Simulation summary

With TASK, we obtain for a neutral B vacancy in LiCa4B3N6 [Im-3m] (28-atom cell) a theoretical max. energy gap near EF of 1.952 eV and a theoretical energy gap between occupied and unoccupied states of 0.000 eV.

With r2SCAN+D3(BJ)+SOC, we obtain for Hf at the Ti position (Hf(Ti)) (next to 1 Ru) in Ti₄TaRu [C2/m] (1 in 24) (remark: doubtful: it includes the strain energy of another functional's geometry) a substitution energy of 0.44 eV.

With DFT (PBEsol), we obtain for VPtGa [I4mm] an average volume per atom of 14.0 A^3/atom.

Calculations on Fe7InCN [F-43m] with PBEsol+SOC yield a total magnetic moment per atom of 1.51 μB per atom.

With hybrid DFT (HSE06), we obtain for the (110) surface of MoIr2Al [P4/mmm] (6.0 Å film) a vacuum work function of 4.82 eV.

With hybrid DFT (HSE06), we obtain for a neutral N vacancy (V(N)) (next to 2 Ti and 4 Zr) in Zr₂TiN₂ [C2/m] (30-atom cell, from the pure elements) (remark: doubtful: it includes the strain energy of another functional's geometry) an energy of formation of 4.14 eV.

With DFT (PBEsol), we obtain for Pd3Se [Cmcm] a ΘD (elastic) of 239.2 K.

Calculations on Al at the Sn position (Al(Sn)) in SnSi₉ [I4̄] (1 in 4) with DFT (r2SCAN) (remark: doubtful) yield a substitution energy of 0.36 eV.